{"formula": "PtCu3Te2I3", "sg": "P3m1", "xc": "DFT-HSE06", "theoretical E_g [eV]": 0.78}
{"formula": "RuRhAgBr6", "sg": "Fdd2", "xc": "r2SCAN+rVV10", "total magnetic moment per atom [μ_B/atom]": 0.00}
{"formula": "MnMoAs2", "sg": "P63/mmc", "xc": "DFT-r2SCAN", "largest site-resolved magnetic moment [Bohr magnetons]": 3.81, "J_s [T]": 0.00, "magnitude of the spin polarization at the Fermi level [%]": 0.0, "energy advantage of parallel spin alignment over the best alternative arrangement [meV per magnetic atom]": -188}
{"formula": "B3O4F", "sg": "Fdd2", "xc": "DFT-r2SCAN", "formation energy from the elements [eV per atom]": -2.58}